compound; symmetry; system; functional; remark; work function [eV]
cubic AlCu₂Sc(110) slab; No. 225; d_slab = 6.5 Å; AM05; -; 3.51
monoclinic Hf₃PTe₃(010) slab; No. 11; d_slab = 3.8 Å; r²SCAN+SOC; -; 4.25
TiZrS₂Se₂; -; two-dimensional structure; rev-vdW-DF2; -; 5.59
PdCu5; Cmmm; (100) surface, 3.7 Å film; EV93; -; 4.14
orthorhombic SnInZr(001) slab; No. 63; d_slab = 10.4 Å; HSE06; -; 4.09
BaLa3; P4/mmm; (110) surface, 5.2 Å film; HISS; -; 2.37
Sc4RuZnGa2; R-3m; (10-10) surface, 4.0 Å film; BEEF-vdW; -; 3.55
tetragonal SnGaAu₂La(100) slab; No. 129; d_slab = 4.5 Å; HSE06; -; 3.64
hexagonal In₃ZnAg₃(0001) slab; No. 194; d_slab = 6.7 Å; HISS; -; 4.16
tetragonal MnSrSb₂(100) slab; No. 129; d_slab = 4.4 Å; BLYP; not the ground state; 3.43
orthorhombic SnPd₂P(001) slab; No. 62; d_slab = 13.6 Å; PBEsol; -; 4.65
monoclinic CoLaC(010) slab; No. 14; d_slab = 9.4 Å; PBEsol; -; 2.62
monoclinic Ga₄Ag₂Sc₃(001) slab; No. 12; d_slab = 14.5 Å; r2SCAN; -; 4.11
orthorhombic Pt₂Mo(100) slab; No. 71; d_slab = 9.6 Å; HSEsol+SOC; -; 4.76
cubic Ti₆CSb₂(111) slab; No. 225; d_slab = 19.1 Å; HSE06; -; 4.08
Cu₂PdPt; -; (110)-oriented film, around 8 angstroms thick, outermost copper swapped out for silver; HSEsol; -; 4.94
tetragonal InSc₈S₄(101) slab; No. 87; d_slab = 10.3 Å; BLYP; -; 2.31
V₂Se₃; -; neutral vacant selenium site (site 1 of 3) in a sheet, cell size N_atoms = 30; PBEsol; -; 5.04
rock salt silver(I) fluoride(001) slab; -; d_slab = 12.2 Å; PBEsol; -; 5.54
tetragonal ordered Ta₀.₁Nb₀.₉(110) slab; No. 123; d_slab = 4.6 Å; r2SCAN; -; 4.46
BAs; -; (110) film, about 12 Å thick, with P for the outermost As; PBEsol; -; 5.24
AlZrMg; -; (101̄0)-oriented film, approximately 14 Å thick, indexed in the unit cell of the ordered structure; LDA; -; 4.11
MnPtCuAl; -; (110) film, about 11 Å thick; vdW-DF-cx; -; 4.55
Mo2Pd3; I4/mmm; (101) surface, 8.1 Å film; PBEsol; -; 4.62